Calculated properties

Sc2Ni2Sn (space group No. 127), neutral antisite tin on the nickel sublattice (Sn_{Ni}), 30-atom cell, from the pure elements
functional: PBEsol
formation energy: 0.47 eV

WMoSe4 (space group No. 187), neutral antisite molybdenum on the tungsten sublattice (Mo_{W}), under +0.75% of biaxial strain in the (0001) plane, 24-atom cell, from the pure elements
functional: LDA
remark: doubtful: it includes the strain energy of another functional's geometry
formation energy: -0.40 eV

MoAl5 (space group No. 2), neutral aluminum monovacancy (V_{Al}) (next to 9 Al and 3 Mo), 36-atom cell, Mo-rich
functional: PBEsol
remark: doubtful: it includes the strain energy of another functional's geometry
formation energy: 1.14 eV

ZnCdTi2O6 (space group No. 146), neutral antisite zinc on the cadmium sublattice (Zn_{Cd}), 40-atom cell, from the pure elements
functional: r2SCAN
formation energy: -0.40 eV

SrSnP (space group No. 129), neutral strontium monovacancy (V_{Sr}), 24-atom cell, from the pure elements
functional: PBEsol
formation energy: 4.38 eV

ZnGeN2 (space group No. 166), neutral zinc monovacancy (V_{Zn}), 28-atom cell, from the pure elements
functional: MACE-MPA-0 (machine-learned potential)
formation energy: 0.10 eV

Cr3Si-type Mo3Al, neutral aluminum monovacancy (V_{Al}), 32-atom cell, Mo-rich
functional: SevenNet-l3i5 (machine-learned potential)
formation energy: 2.37 eV

Cd7S5Se2 (space group No. 160), neutral native cadmium interstitial (Cd_{i}), 42-atom cell, from the pure elements
functional: PBEsol
remark: doubtful: it includes the strain energy of another functional's geometry
formation energy: 1.69 eV

HfZr2Ti3N6 (space group No. 1), neutral titanium monovacancy (V_{Ti}) (site 1 of 3), 36-atom cell, from the pure elements
functional: r2SCAN
formation energy: 2.64 eV

PtTe2 (space group P-3m1), neutral O interstitial, 27-atom cell, Te-rich
functional: r2SCAN+rVV10
remark: doubtful: it includes the strain energy of another functional's geometry
formation energy: -0.11 eV

Sb4STe5 (space group No. 1), neutral antimony monovacancy (V_{Sb}) (site 1 of 4), 30-atom cell, from the pure elements
functional: PBE+D3(BJ)
formation energy: 1.52 eV

1T-TiS2, neutral sulfur monovacancy (V_{S}), under +3% of biaxial strain in the (0001) plane, 27-atom cell, S-rich
functional: LDA
formation energy: 2.13 eV

FeSi-type PtAl, neutral boron interstitial (B_{i}), 32-atom cell, Al-rich
functional: LDA
remark: doubtful: it includes the strain energy of another functional's geometry
formation energy: 2.38 eV

MgCdTe2 (space group No. 115), neutral antisite cadmium on the magnesium sublattice (Cd_{Mg}), 32-atom cell, from the pure elements
functional: PBEsol
formation energy: 0.88 eV

geversite (PtSb2), neutral antisite antimony on the platinum sublattice (Sb_{Pt}), 24-atom cell, Sb-rich
functional: PBEsol
formation energy: 1.51 eV

SnSi2Ge3 (space group No. 156), neutral antisite germanium on the tin sublattice (Ge_{Sn}), 24-atom cell, from the pure elements
functional: LDA
remark: doubtful: it includes the strain energy of another functional's geometry
formation energy: -0.21 eV

rock-salt InN (space group No. 225), neutral nitrogen monovacancy (V_{N}), 32-atom cell, N-rich
functional: MACE-MPA-0 (machine-learned potential)
formation energy: 0.91 eV

WSeTe (space group P-6m2), neutral W-on-Se antisite, 24-atom cell, from the pure elements
functional: r2SCAN+rVV10
remark: doubtful: it includes the strain energy of another functional's geometry
formation energy: 6.09 eV

TiIrO4 (space group Cmmm), neutral Ti vacancy, 24-atom cell, from the pure elements
functional: LDA
remark: doubtful
formation energy: 9.96 eV

RuAl2 (space group I4/mmm), neutral Ru-on-Al antisite, 27-atom cell, Al-rich
functional: SevenNet-l3i5 (machine-learned potential)
formation energy: 3.30 eV

Pt2Si (space group No. 139), neutral antisite platinum on the silicon sublattice (Pt_{Si}), 24-atom cell, Si-rich
functional: PBE
formation energy: 4.58 eV

HfTiCl8 (space group P2), neutral Cl vacancy (site 3 of 4), 30-atom cell, from the pure elements
functional: PBE+D3(BJ)
formation energy: 2.33 eV

HfZrO4 (space group I41/a), neutral Hf vacancy, 24-atom cell, from the pure elements
functional: PBEsol
formation energy: 16.64 eV

NbSiC2 (space group No. 186), neutral silicon monovacancy (V_{Si}), 32-atom cell, from the pure elements
functional: PBE
formation energy: 4.00 eV